Task: estimate the r2SCAN result for tetragonal Al2CoMn in I4/mmm (remark: the magnetic order is undecided).
Answer: largest atomic moment 3.12 μB, magnetisation 0.00 T, size of the spin polarisation at Fermi level 0.00 % and lead of parallel spins over the best other order -46 meV per magnetic atom

Task: estimate the r²SCAN+U+rVV10 result for Fe(NO3)2 in C2/c.
Answer: largest atomic moment 3.47 μB, magnetisation 0.00 T and lead of parallel spins over the best other order -4 meV per magnetic atom

Task: estimate the r²SCAN+U result for triclinic Ba3Ni6V2O24As4 in P1.
Answer: largest atomic moment 1.71 μB, magnetisation 0.00 T and lead of parallel spins over the best other order -5 meV per magnetic atom

Q: What does r2SCAN give for Rh2FeGa in Fm-3m?
A: The largest atomic moment is 3.42 μB, the magnetisation is 0.97 T, the size of the spin polarisation at Fermi level is 76 % and the lead of parallel spins over the best other order is 115 meV per magnetic atom.

Task: estimate the r²SCAN+U result for triclinic Cr3Fe2O12 in P-1.
Answer: largest atomic moment 3.93 μB, magnetisation 0.00 T and lead of parallel spins over the best other order -8 meV per magnetic atom

Task: estimate the r2SCAN result for hexagonal Ir3Co17Th4 in P-62m.
Answer: largest atomic moment 1.87 μB, magnetisation 0.89 T, size of the spin polarisation at Fermi level 62 % and lead of parallel spins over the best other order 63 meV per magnetic atom

Task: estimate the r2SCAN result for tetragonal In2Cu5Ti in P4/mmm.
Answer: largest atomic moment 0.63 μB, magnetisation 0.00 T, size of the spin polarisation at Fermi level 0.00 % and lead of parallel spins over the best other order -12 meV per magnetic atom

Task: estimate the r²SCAN+rVV10 result for tetragonal Co3HfMgCaNaSi3 in P4/nmm (remark: the magnetic order is undecided).
Answer: largest atomic moment 0.19 μB, magnetisation 0.01 T, size of the spin polarisation at Fermi level 0.00 % and lead of parallel spins over the best other order 0.0 meV per magnetic atom

Q: What does r2SCAN give for V6O7 in R-3?
A: The largest atomic moment is 1.87 μB, the magnetisation is 0.00 T and the lead of parallel spins over the best other order is -282.8 meV per magnetic atom.

Q: What does r2SCAN give for orthorhombic Hf2MnN4 in Pnnm (remark: the magnetic order is undecided)?
A: The largest atomic moment is 2.73 μB, the magnetisation is 0.43 T, the size of the spin polarisation at Fermi level is 96 % and the lead of parallel spins over the best other order is 2 meV per magnetic atom.

Task: estimate the r2SCAN result for LuV18Te23Se10S3 in Pm.
Answer: largest atomic moment 1.73 μB, magnetisation 0.22 T, size of the spin polarisation at Fermi level 40 % and lead of parallel spins over the best other order 11 meV per magnetic atom

Task: estimate the r2SCAN result for monoclinic HgPdMn in Cc (remark: the magnetic order is undecided).
Answer: largest atomic moment 4.22 μB, magnetisation 0.00 T, size of the spin polarisation at Fermi level 0.00 % and lead of parallel spins over the best other order -4.9 meV per magnetic atom

Task: estimate the r²SCAN+rVV10 result for tetragonal Zn2Co4La6LiNaB4 in P4mm.
Answer: largest atomic moment 0.10 μB, magnetisation 0.03 T and size of the spin polarisation at Fermi level 1 %

Q: What does r2SCAN give for Gd3MgAlSi3O10N2 in I41/a (remark: the magnetic order is undecided)?
A: The largest atomic moment is 6.87 μB, the magnetisation is 0.00 T and the lead of parallel spins over the best other order is -1 meV per magnetic atom.

Task: estimate the r²SCAN+rVV10 result for Sr24MoSi7O8 in Pm.
Answer: largest atomic moment 4.13 μB, magnetisation 0.00 T and lead of parallel spins over the best other order -160 meV per magnetic atom

Q: What does r2SCAN give for trigonal Bi2Gd4O9 in P-3m1?
A: The largest atomic moment is 6.85 μB and the lead of parallel spins over the best other order is -4 meV per magnetic atom.

Task: estimate the r2SCAN result for triclinic Al22GaGdGe6O48 in P1 (remark: the magnetic order is undecided).
Answer: largest atomic moment 6.79 μB

Task: estimate the r²SCANh result for Zn26CrO27 in Fm-3m (remark: the magnetic order is undecided).
Answer: largest atomic moment 2.51 μB and magnetisation 0.07 T

Task: estimate the r²SCAN+rVV10 result for IrNb3Mo2Te8 in Cm.
Answer: largest atomic moment 0.56 μB, magnetisation 0.00 T and size of the spin polarisation at Fermi level 4 %

Task: estimate the r2SCAN result for KGdI4 in P-1 (remark: the magnetic order is undecided).
Answer: largest atomic moment 7.02 μB, magnetisation 0.32 T and lead of parallel spins over the best other order 0.0 meV per magnetic atom

Q: What does r2SCAN give for NiPt2Ag2 in I4/mmm?
A: The largest atomic moment is 1.09 μB, the magnetisation is 0.00 T, the size of the spin polarisation at Fermi level is 0.00 % and the lead of parallel spins over the best other order is -7 meV per magnetic atom.

Task: estimate the HSE06 result for rhombohedral AlMn7Bi3Sr4O24 in R3.
Answer: largest atomic moment 2.49 μB and magnetisation 0.08 T

Q: What does r2SCAN give for hexagonal MgSc2C in P63/mmc?
A: The largest atomic moment is 0.11 μB, the magnetisation is 0.00 T and the size of the spin polarisation at Fermi level is 0.00 %.

Task: estimate the r²SCAN+U result for Mg3Ge3V2O12 in C2/c (remark: the magnetic order is undecided).
Answer: largest atomic moment 1.54 μB, magnetisation 0.00 T and lead of parallel spins over the best other order -1 meV per magnetic atom